{"compound": "NiSi4Ta2Ti", "space_group": "Pm", "method": "GAM", "remark": "doubtful: it includes the strain energy of another functional's geometry", "ΔEf [eV per atom]": -0.70}